crystal, symmetry, system, theory, remark, result
Au3Sn3Bi, R-3, -, SevenNet-l3i5 (machine-learned potential), doubtful: it relaxed to a cell whose proportions differ from the given one's by over 8%; without LO-TO splitting, highest zone-center phonon 141 cm-1
(11-20)-oriented Zn4SSe2Te surface, R3m, d_slab = 6.0 Å, rev-vdW-DF2, -, electron affinity 3.93 eV
CoPt2, Cmcm, -, LDA, -, density of states within about 0.2 eV of the Fermi level 1.089 states/eV per atom; spin polarisation near the Fermi level -41.76 %; largest spin moment on one atom 1.812 μB
CaLa2Ag6, P6/mmm, "Zr substituting for La, substituted fraction x = 1/6", r2SCAN, -, density of states within about 0.4 eV of the Fermi level 0.674 states/eV per atom